DFT results

We ran r2SCAN + harmonic transition-state theory on an O vacancy near the interface of Al-doped HfO2/SiO2 on Si(001) (0.8 Å into the amorphous SiO2 from interface 2, the first interface of SiO2 with HfO2, total charge +1, reaction: among the atoms of Si-H-Si, a step that breaks Si-H, O-Si and Hf-O and forms Si-Si, O-Hf, O-Hf, O-H, O-Hf and O-Al) (remark: one path at one site in one model; a more direct path may be much lower; the start differs between HSE06 and r2SCAN; only H's modes are counted; no tunnelling; not checked against measurements) and found that its KIE (k_H/k_D) of the forward reaction at 125 °C is 2.0 and its KIE (k_H/k_D) of the forward reaction at 400 °C is 1.7.